Simulation summary

Calculations on a neutral vacancy on the Pt sublattice (V_{Pt}) in PtIn5 in I4/mcm, #140 (24-site supercell) with HSE06 yield an electronic density of states near the Fermi level (within about 0.4 eV) of 0.293 states/eV per atom.
Calculations on CaScBi2 in R-3m, #166 with r2SCAN yield a lattice constant a of 4.370 Å, a unit cell dimension c of 22.13 Å, a crystal density of 6.846 g/cc, an average nearest-neighbor distance of 3.071 Å and a shortest interatomic distance of 3.012 Å.
With rev-vdW-DF2, we obtain for a (010) film of Al2Cu (~8 Å thick ({110} of the parent cubic lattice), outermost Cu replaced by Ni) a work function Φ of 4.0 eV.
With HISS, we obtain for CaPt3B in P-31m, #162 an electronic density of states near the Fermi level (within about 0.4 eV) of 0.202 states/eV per atom.
Calculations on the (11-20) facet of AgIn3 in P-6m2, #187 (film thickness 8.1 Å) with r2SCAN (remark: doubtful: the cells may differ in a second way, such as a distortion that only some of them made, so their differences needn't come from the stated change) yield a work function Φ of 4.0 eV.
With PET-OMat-S (machine-learned potential), we obtain for TaNb4Se2S2 in C2/m a Voigt–Reuss–Hill shear modulus of 63.93 GPa, a polycrystalline Young's modulus (Hill) of 163.6 GPa, a polycrystalline Poisson's ratio ν (Hill average) of 0.280, a polycrystalline longitudinal sound velocity of 5.165 km/s, a S-wave velocity of the polycrystalline material of 2.857 km/s and a θ_D^el of 360.0 K.
With r2SCAN, we obtain for GdNiGa in P-62m, #189 a theoretical VBM–CBM gap of 0.0 eV.
With r2SCAN, we obtain for the (110) facet of FeIrCo4 in Pmmm, #47 (film thickness 6.2 Å) (remark: not the ground state) a total magnetic moment per atom of 1.8 Bohr magnetons per atom.